Simulation summary

Compound & Case & Functional & Remark & C-O distance in the transition state (breaking bond) [Å] & Magnitude of the transition state's imaginary frequency (rigid slab) [cm-1] & Net Bader charge on the adsorbate in the transition state [e] & Zero-point correction to the forward barrier [eV] \\
\hline
elementary step CHOH* + * → CH* + OH* on Si-terminated NbSi$_2$(10$\bar{1}$2) & - & rev-vdW-DF2 & - & 1.95 & 390 & -1.53 & -0.06 \\
CH$_3$CCC(CH$_3$)O(a) → CH$_3$CCCCH$_3$(a) + O(a) on the Al-terminated (100) face of RuAl & - & rev-vdW-DF2 & - & 1.91 & 230 & -3.08 & -0.08 \\
surface reaction HCOOH_ads → HCO_ads + OH_ads over Rh(111) & - & rev-vdW-DF2 & - & 2.03 & 250 & -0.56 & -0.06 \\
CH$_3$CCHC(CH$_3$)O(a) → CH$_3$CCHCCH$_3$(a) + O(a) on Al$_3$Sc(111)-Al/Sc & - & rev-vdW-DF2 & - & 1.81 & 421 & -2.86 & -0.08 \\
surface reaction COOH_ads → CO_ads + OH_ads over Ru(10$\bar{1}$1) & - & rev-vdW-DF2 & - & 1.68 & 286 & -0.50 & -0.05 \\
surface reaction CHOH_ads → CH_ads + OH_ads over Mo(111) & - & rev-vdW-DF2 & - & 1.86 & 387 & -1.01 & -0.06 \\
cleavage of oxygen from surface-bound CH$_3$CH(CH$_3$)O, with CH$_3$CHCH$_3$ and O both staying adsorbed, on C54-TiSi$_2$(111) terminated by silicon & - & rev-vdW-DF2 & - & 2.31 & 192 & -1.14 & -0.13 \\
the reaction CO* → C* + O* on Si-terminated CoSi2(111) precovered with 16.1 Si per nm² & 1.12 nm² cell & rev-vdW-DF2 & - & 2.02 & 394 & -3.27 & -0.04 \\
elementary step CHOH* → CH* + OH* on CoAl(110) with mixed Al/Co termination & - & rev-vdW-DF2 & - & 1.79 & 256 & -0.99 & -0.04 \\
reaction CH3OH* → CH3* + OH* on Ir(111) precovered with 1.9 (EtCp) per nm² & 1.61 nm² of surface per periodic cell & rev-vdW-DF2 & - & 2.15 & 496 & -0.28 & -0.11 \\
the reaction OCHNCHC(O)O* → OCHNCHCO* + O* on Cu(111) & - & rev-vdW-DF2 & - & 2.50 & 41 & -1.47 & -0.05 \\
the reaction acac* → CH3CCHC(CH3)O* + O* on Al/Ir-terminated IrAl(110) & acac: acetylacetonate & rev-vdW-DF2 & - & 1.87 & 376 & -2.05 & -0.06 \\
elementary step CH$_3$OH* + * → CH$_3$* + OH* on Al-terminated Al$_3$Ta(110) & - & rev-vdW-DF2 & a structure isn't fully relaxed; the program warned about an electronic state & 2.19 & 139 & -0.81 & -0.17 \\
elementary step CHOH* + * → CH* + OH* on Al-terminated Al$_3$Ti(110) & - & rev-vdW-DF2 & - & 1.73 & 247 & -1.61 & -0.03 \\
the reaction CCHCHCO* → CCHCHC* + O* on Ni(111) & - & rev-vdW-DF2 & - & 1.85 & 504 & -1.29 & -0.06 \\
HCHO(a) → CH$_2$(a) + O(a) on the Si-terminated (110) face of Mo$_5$Si$_3$ & - & rev-vdW-DF2 & - & 2.15 & 373 & -1.49 & -0.11 \\